Simulation summary

α-cristobalite SiO2(101) with 4.9 Si-H per nm², reaction Si-H* + RuCp2 → Si-Ru(C5H5)* + CpH (RuCp2 = bis(cyclopentadienyl)ruthenium), 1.63 nm² cell, gas at 10 Pa
functional: transition-state theory on HSE06-D3(BJ)//r²SCAN+rVV10
remark: not checked against measurements
Arrhenius activation energy of desorption of the gaseous product (250 °C): 0.60 eV
log10 of the rate constant of desorption of the gaseous product in s⁻¹ (250 °C): 11.2

H-terminated Si(110) (one H per top-layer Si atom), reaction Si-H* + MoCl5 → Si-MoCl4* + HCl, lateral cell area 1.25 nm², under 10 Pa of gas
functional: transition-state theory on HSE06-D3(BJ)//r²SCAN+rVV10
remark: not checked against measurements
Arrhenius activation energy of desorption of the gaseous product (250 °C): 0.12 eV
log10 of the rate constant of desorption of the gaseous product in s⁻¹ (250 °C): 12.6

w-CoO(0001) with a bridging OH density of 5.7 × 10¹⁴ cm⁻² (Co native oxide model), reaction [C4H9O3P]H* + Ru(EtCp)2 → [C4H9O3P]Ru(EtCp)* + EtCpH (Ru(EtCp)2 = bis(ethylcyclopentadienyl)ruthenium) at a full inhibitor layer of butylphosphonic acid (bound by BuPO3H2 → PC4H10O3* + H*; 2.8 per nm²), lateral cell area 1.40 nm², under 10 Pa of gas
functional: transition-state theory on r²SCAN+rVV10
remark: not checked against measurements; the separated products may be too high; with estimated vibrations
Arrhenius activation energy of desorption of the gaseous product (250 °C): 1.64 eV
log10 of the prefactor of desorption of the gaseous product in s⁻¹ (250 °C): 19.0
log10 of the rate constant of desorption of the gaseous product in s⁻¹ (250 °C): 3.2

ZnO(0001) (wurtzite, hydroxylated, bridging OH 5.6/nm²), reaction O-H* + Hf(NEtMe)4 → O-Hf(NEtMe)3* + HNEtMe (Hf(NEtMe)4 = tetrakis(ethylmethylamido)hafnium), lateral cell area 1.08 nm², under 10 Pa of gas
functional: transition-state theory on optB88-vdW//r²SCAN+rVV10
remark: not checked against measurements; other bonds change too; the polar slab has an unscreened field; with estimated vibrations
Arrhenius activation energy of desorption of the gaseous product (250 °C): 0.58 eV
log10 of the rate constant of desorption of the gaseous product in s⁻¹ (250 °C): 10.4

clean (100)-oriented TiN surface, reaction [C4H9S]* + ZnEt2 → Et* + [C4H9S]ZnEt (ZnEt2 = diethylzinc) at a full inhibitor layer of butanethiol (bound by BuSH → C4H9S* + ½ H2; 5.6 per nm²), lateral cell area 1.78 nm², under 10 Pa of gas
functional: transition-state theory on optB88-vdW//r²SCAN+rVV10
remark: not checked against measurements; in the adsorbed product the ligand only bridges to the surface; other bonds change too; the reference layer relaxed to a lower form; with estimated vibrations
Arrhenius activation energy of desorption of the gaseous product (250 °C): 0.97 eV
log10 of the rate constant of desorption of the gaseous product in s⁻¹ (250 °C): 8.2

amorphous HfO2 with 6.7 OH per nm², reaction O-H* + Ge2H6 → O-GeH3* + GeH4, 1.19 nm² cell, gas at 10 Pa
functional: transition-state theory on optB88-vdW//r²SCAN+rVV10
remark: not checked against measurements; one patch of a glass that a learned potential made
Arrhenius activation energy of desorption of the gaseous product (250 °C): 0.37 eV
log10 of the rate constant of desorption of the gaseous product in s⁻¹ (250 °C): 10.5

amorphous Al2O3 with 7.2 OH per nm², carrying the product of O-H* + MoCp2H2 → O-MoH2(C5H5)* + CpH, reaction MoH2(C5H5)* + H2 → MoH3* + CpH, lateral cell area 1.11 nm², under 10 Pa of gas
functional: transition-state theory on ωB97M-V//r²SCAN+rVV10
remark: not checked against measurements; one patch of a glass that a learned potential made; the slab has a lower form
Arrhenius activation energy of desorption of the gaseous product (250 °C): 2.25 eV
log10 of the rate constant of desorption of the gaseous product in s⁻¹ (250 °C): -3.0

amorphous Ta2O5 with 4.7 OH per nm², carrying the product of O-H* + Ru(acac)3 → O-Ru(acac)2* + Hacac, reaction Ru(acac)2* + H2 → RuH(acac)* + Hacac, 1.27 nm² cell, gas at 10 Pa
functional: transition-state theory on r²SCAN+rVV10
remark: not checked against measurements; one patch of a glass that a learned potential made; the slab has a lower form
Arrhenius activation energy of desorption of the gaseous product (250 °C): 0.58 eV
log10 of the prefactor of desorption of the gaseous product in s⁻¹ (250 °C): 18.6
log10 of the rate constant of desorption of the gaseous product in s⁻¹ (250 °C): 13.0

amorphous Si3N4 with 4.3 NH2 and 4.3 NH per nm², reaction CCTBA → Co2(CO)5(C6H10)* + CO (CCTBA = dicobalt hexacarbonyl tert-butylacetylene), 1.16 nm² cell, gas at 10 Pa
functional: transition-state theory on rev-vdW-DF2//r²SCAN+rVV10
remark: not checked against measurements; a lower, reacted state exists; its edge-sharing tetrahedra may be unusually reactive; one patch of a glass that a learned potential made; the reference surface relaxed to a lower form; the slab has a lower form
Arrhenius activation energy of desorption of the gaseous product (250 °C): 0.13 eV
log10 of the rate constant of desorption of the gaseous product in s⁻¹ (250 °C): 12.8

hydroxylated rutile SnO2(110), with 4.7 terminal OH and 4.7 bridging OH per nm², reaction O-H* + Ru(EtCp)2 → O-Ru(EtCp)* + EtCpH (Ru(EtCp)2 = bis(ethylcyclopentadienyl)ruthenium) at a full inhibitor layer of (dimethylamino)trimethylsilane (bound by SiMe3(NMe2) + H* → SiC3H9* + C2H7N; 2.3 per nm²), less one molecule per cell,, 1.29 nm² cell, gas at 10 Pa
functional: transition-state theory on rev-vdW-DF2//r²SCAN+rVV10
remark: not checked against measurements; sensitive to the slab's thickness; with estimated vibrations
Arrhenius activation energy of desorption of the gaseous product (250 °C): 1.50 eV
log10 of the rate constant of desorption of the gaseous product in s⁻¹ (250 °C): 2.9

bare ruthenium(0001), reaction C4H10N* + H2 → BuNH2 + H* at a full inhibitor layer of butylamine (bound by BuNH2 → C4H10N* + ½ H2; 2.5 per nm²), lateral cell area 1.57 nm², under 10 Pa of gas
functional: transition-state theory on rev-vdW-DF2//r²SCAN+rVV10
remark: r2SCAN+rVV10 missed its lab check on layers' densities and losses
Arrhenius activation energy of desorption of the gaseous product (250 °C): 1.24 eV
log10 of the rate constant of desorption of the gaseous product in s⁻¹ (250 °C): 6.3

bare tungsten(110), reaction C11H26NSi* + H2O → C11H27NOSi + H* at a full inhibitor layer of (dimethylamino)dimethyl(octyl)silane (bound by SiMe2(nOct)(NMe2) → SiC11H26N* + CH3*; 1.3 per nm²), lateral cell area 1.48 nm², under 10 Pa of gas
functional: transition-state theory on r²SCAN+rVV10
remark: this method missed its lab check on layers' densities and losses; the reference surface relaxed to a lower form
Arrhenius activation energy of desorption of the gaseous product (250 °C): 2.11 eV
log10 of the prefactor of desorption of the gaseous product in s⁻¹ (250 °C): 21.7
log10 of the rate constant of desorption of the gaseous product in s⁻¹ (250 °C): 1.3